| crystal | symmetry | case | functional | remark | result |
|---|---|---|---|---|---|
| CdZn3O4 | Amm2 | - | DFT-PBE | doubtful: the gap is so narrow that the bands may be inverted | hole effective mass mh* harmonically averaged over directions 0.197 m_0 |
| Pb2TeO5 | C2/c | - | DFT-PBEsol | - | hole effective mass mh* harmonically averaged over directions 1.404 m_0 |
| orthorhombic InGaO3 | Pnma, #62 | - | r2SCAN+rVV10 | doubtful | hole effective mass mh* harmonically averaged over directions 2.285 m_0 |
| monoclinic In2ScAlN4 | Cm, #8 | +2% [100] uniaxial strain, lateral dimensions fixed | WC | doubtful | hole effective mass mh* harmonically averaged over directions 1.408 m_0 |
| orthorhombic LaScS3 | Pnma, #62 | - | DFT-PBEsol | - | hole effective mass mh* harmonically averaged over directions 0.417 m_0 |
| rhombohedral YAlN2 | R-3m, #166 | - | AM05 | - | hole effective mass mh* harmonically averaged over directions 0.438 m_0; shear modulus (VRH average) 107.6 GPa; Young's modulus (Voigt–Reuss–Hill average) 272.6 GPa; C11 349.7 GPa; C12 130.2 GPa |
| orthorhombic GaAlN2 | Pmc2_1, #26 | -3% [010] uniaxial strain, lateral dimensions fixed | DFT-PBE | - | hole effective mass mh* harmonically averaged over directions 0.660 m_0; E_strain 11.29 meV atom⁻¹; uniaxial stress (+ tensile, − compressive) -10.78 GPa |
| orthorhombic MgZnO2 | Ima2, #46 | +0.75% [010] uniaxial strain | vdW-DF-C09 | - | hole effective mass mh* harmonically averaged over directions 0.769 m_0; E_strain 0.171 meV atom⁻¹; uniaxial stress (+ tensile, − compressive) 0.649 GPa |
| Cu2WS2Se2 | - | freestanding sheet, in-plane εxx = εyy = +1.6% | DFT (LDA) | - | hole effective mass mh* harmonically averaged over directions 0.514 m_0 |
| orthorhombic YSc2Ga2N5 | Imm2, #44 | with the lattice vectors of YSc2In2N5 | DFT (LDA) | - | hole effective mass mh* harmonically averaged over directions 0.487 m_0 |
| rhombohedral Pb4ZrO6 | R-3c, #167 | - | DFT-PBEsol | - | hole effective mass mh* harmonically averaged over directions 0.855 m_0 |
| W2Mo2S7Se | - | freestanding sheet, in-plane εxx = εyy = +1% | DFT-PBE | - | hole effective mass mh* harmonically averaged over directions 2.532 m_0; E_strain 2.695 meV atom⁻¹; mean in-plane stress (σxx + σyy)/2 (negative in compression) 1.588 N/m |
| monoclinic NaBiO2 | C2/c, #15 | - | PBE+D4 | - | hole effective mass mh* harmonically averaged over directions 0.453 m_0 |
| rhombohedral MgSiN2 | R3m, #160 | +3% biaxial (0001) strain at constant perpendicular cell length | rSCAN | doubtful | hole effective mass mh* harmonically averaged over directions 0.940 m_0 |
| bridgmanite (MgSiO3) | Pnma | +1.5% uniaxial strain along [100] | DFT-PBEsol | - | hole effective mass mh* harmonically averaged over directions 1.404 m_0; E_strain 2.402 meV atom⁻¹; uniaxial stress (+ tensile, − compressive) 6.601 GPa |
| rhombohedral Mg2Zn3Se2Te3 | R3m, #160 | - | DFT (r2SCAN) | - | hole effective mass mh* harmonically averaged over directions 0.348 m_0 |
| hexagonal Y2InGaO6 | P-6m2, #187 | - | DFT-PBEsol | - | hole effective mass mh* harmonically averaged over directions 1.150 m_0 |
| monoclinic Sn4Se5S3 | Cm, #8 | +0.5% [100] uniaxial strain | PBE+D3 | doubtful | hole effective mass mh* harmonically averaged over directions 0.736 m_0 |
| tetragonal ScGaAl2N4 | P-42m, #111 | +0.75% [001]/[100] shear strain | DFT (LDA) | doubtful | hole effective mass mh* harmonically averaged over directions 2.596 m_0 |
| monoclinic GeSi5N8 | Pm, #6 | (010) biaxial strain, ε = -3% | DFT-PBEsol | - | hole effective mass mh* harmonically averaged over directions 0.992 m_0; E_strain 32.74 meV atom⁻¹; half-trace of the in-plane stress tensor (compression negative) -16.31 GPa |
| SrAgSH | P4/nmm | - | BLYP | doubtful | hole effective mass mh* harmonically averaged over directions 0.957 m_0 |
| rhombohedral Mg2CdZn2O5 | R3m, #160 | +2% [11-20] uniaxial strain, lateral dimensions fixed | DFT (LDA) | - | hole effective mass mh* harmonically averaged over directions 0.911 m_0 |
| tetragonal Pb3Ti2SnO9 | P4mm, #99 | - | DFT-PBE | - | hole effective mass mh* harmonically averaged over directions 0.552 m_0 |
| LaYAl2O6 | R32 | - | DFT (r2SCAN) | doubtful | hole effective mass mh* harmonically averaged over directions 1.005 m_0 |
| trigonal In2O3 | P3_121, #152 | +1% biaxial (11-20) strain at constant perpendicular cell length | RPBE | doubtful | hole effective mass mh* harmonically averaged over directions 2.027 m_0 |
| orthorhombic Sn9Ge3O16 | C222, #21 | with the lattice vectors of Sn9Pb3O16 | DFT-PBEsol | doubtful | hole effective mass mh* harmonically averaged over directions 1.421 m_0 |
| monoclinic InGaScAlO6 | Cm, #8 | +1.5% biaxial (001) strain at constant perpendicular cell length | DFT-PBE | doubtful | hole effective mass mh* harmonically averaged over directions 2.362 m_0 |
| HfZrN2Br2 | - | sheet | DFT (LDA) | - | hole effective mass mh* harmonically averaged over directions 1.363 m_0 |
| monoclinic WMo3O12 | Pm, #6 | (001) biaxial strain, ε = +3% | DFT-PBE | - | hole effective mass mh* harmonically averaged over directions 1.981 m_0 |
| monoclinic GaAl6PAs6 | Cm, #8 | - | DFT (r2SCAN) | - | hole effective mass mh* harmonically averaged over directions 0.267 m_0 |
| orthorhombic SnGe2SiO8 | Immm, #71 | - | AM05 | - | hole effective mass mh* harmonically averaged over directions 1.385 m_0 |
| tetragonal HfZr3O8 | I-42m, #121 | +1.5% [001] uniaxial strain | DFT-PBEsol | - | hole effective mass mh* harmonically averaged over directions 1.262 m_0 |